DFT results

Crystal  Method  Heat of reaction at 298 K (ΔH) [eV]
reaction MoI4(g) → Mo(s) + 4 I(g)  CCSD(T) with measured sublimation enthalpies  4.51